Calculations on the reaction Ru(PhEt)(chd)* → Ru(cyclo[CH2CHCHCHCHCH])(PhEt)* + H* on Ru(0001) precovered with 10.1 H per nm² (1.59 nm² cell, PhEt: ethylbenzene, chd: 1,3-cyclohexadiene) with r²SCAN+rVV10//rev-vdW-DF2 (remark: the same calculation in rev-vdW-DF2 missed its lab check on clean surfaces' barriers; the search may have missed a lower arrangement of the layer; any barrier to entering the layer is left out) yield an ETS relative to the gas-phase reactant of -0.67 eV. With optB88-vdW//rev-vdW-DF2, we obtain for the reaction H2O* → OH* + H* on Ir(111) precovered with 5.8 O per nm² (1.03 nm² cell) (remark: the same calculation in rev-vdW-DF2 missed its lab check on clean surfaces' barriers; any barrier to entering the layer is left out) an ETS relative to the gas-phase reactant of 0.29 eV. With RPBE//rev-vdW-DF2, we obtain for the loss of one H atom from adsorbed NH3 to the Mo(110) surface, leaving NH2* and H*, at a CH2CHCH2 precoverage of 1.8 per nm² (surface cell area 1.12 nm²) (remark: any barrier to entering the layer is left out) an ETS relative to the gas-phase reactant of 0.31 eV. Calculations on the formation of Ni(CO)3* and CO* from Ni(CO)4* on the Al/Ni-terminated (110) facet of NiAl already carrying 22.4 Ni adatoms per nm² (surface cell area 0.94 nm²) with rev-vdW-DF2 (remark: this method missed its lab check on clean surfaces' barriers) yield an ETS relative to the gas-phase reactant of -2.40 eV. With optB88-vdW//rev-vdW-DF2, we obtain for the reaction SiH2F2* → SiH2F* + F* on Rh(211) (remark: the same calculation in rev-vdW-DF2 missed its lab check; it probably has a faster way to split; only an estimate, as no saddle converged; a reactant or product has no intact minimum) an ETS relative to the gas-phase reactant of -0.81 eV. With r²SCAN+rVV10//rev-vdW-DF2, we obtain for Si2H6* → SiH3SiH2* + H* on Si-terminated C54-TiSi2(111) with 10.3 Cl/nm² preadsorbed (surface cell area 1.36 nm²) (remark: the same calculation in rev-vdW-DF2 missed its lab check on clean surfaces' barriers; the layer has a lower arrangement that the search missed; the barrier may be too high, as the path starts above the reactants' lowest state; the surface itself rearranges; counts from the reactant's rearranged layer; the top may be too high, as its layer is in a higher form than the reactant's; may include a further rebuilding of the surface) an ETS relative to the gas-phase reactant of 1.35 eV. With rev-vdW-DF2, we obtain for the reaction Co(iPr-dad)2* → Co(CH3CH(CH3)NCHCNCH(CH3)CH3)(iPr-dad)* + H* on Co/Si-terminated CoSi(100) precovered with 20.5 Co per nm² (1.56 nm² cell, iPr-dad: 1,4-diisopropyl-1,4-diazabutadiene) (remark: this method missed its lab check on clean surfaces' barriers; a structure isn't fully relaxed) an ETS relative to the gas-phase reactant of -3.26 eV.